Within r2SCAN meta-GGA, the scandium titanium nitride ScTi3N4 [Cmmm] is found to have a heat of formation of -2.0 eV/atom.
Within r2SCAN+rVV10, Al2Si2O7 [C2/c] is found to have a volumetric mass density of 3.22 g/cc, an energy relative to the most stable decomposition products of 13 meV/atom and a cohesive energy (E_coh) of 6.56 eV/atom. Experiment gives Al2Si2O7 (metakaolinite) a density of 2.6 g/cm³ (298 K).
AgAlSnS4 [P4122] was studied in r2SCAN meta-GGA, where its shear modulus G equals 30 GPa and its modulus of elasticity equals 79 GPa.
The (101) surface plane of nickel iridium germanide NiIrGe2 [P2_1/m] (no spin) was studied in r2SCAN meta-GGA, where its vacuum work function equals 4.8 eV.
PtSe [P42/mmc] was studied in HSE06 with spin-orbit coupling, where its calculated VBM–CBM gap equals 1.1 eV.
The (301) surface plane of CrPd8 intermetallic [I4/mmm] was studied in r2SCAN meta-GGA, where its vacuum work function equals 5.1 eV.
Within r2SCAN+rVV10, the scandium aluminum boride Sc3Al2B2 [Cmmm] (remark: the magnetic order is undecided) is found to have a maximum atomic magnetic moment μ_max of 0.17 Bohr magnetons, a magnetization of 0.00 T, a Fermi-level spin polarization magnitude of 0.00 % and an E(lowest non-FM order) − E(FM) of -6 meV per magnetic atom.
Within DFT (PBEsol), HfTi2N3 [Immm] is found to have a shear modulus G of 180 GPa and a modulus of elasticity of 446 GPa.
Hf4BN3 [Cmcm] (rich: N) was studied in r2SCAN meta-GGA, where its γ (most stable face and termination, N-rich limit) equals 1.44 J m-2 and its work function Φ for the most stable facet and termination at the N-rich limit equals 1.81 eV.
Within r2SCAN+rVV10, the (310) surface plane of sodium tin selenide Na2SnSe3 [Cc] is found to have a surface energy of 0.4 J m-2.
Within r2SCANh, MgHg7Zn8S16 [P1] is found to have a total magnetic moment per atom of 0.0 μ_B/atom.
the strontium samarium rhodium oxide Sr3SmRhO6 [R-3c] was studied in r2SCAN meta-GGA, where its heat of formation equals -2.8 eV/atom.
the scandium hydride Sc16H [P-3m1] (no spin) was studied in r2SCAN meta-GGA, where its heat of formation equals 0.0 eV/atom.
Within r2SCAN meta-GGA, Hf5NbSi4 [P4/m] is found to have a shear modulus G of 110 GPa and a modulus of elasticity of 269 GPa.
The (102) surface plane of Y4Fe3Al16 intermetallic [P4/mmm] was studied in r2SCAN meta-GGA, where its surface energy equals 1.6 J m-2.
The (10-12) surface plane of cobalt silicide Co3Si2 [P-3m1] (no spin) was studied in r2SCAN meta-GGA, where its surface energy equals 2.4 J m-2.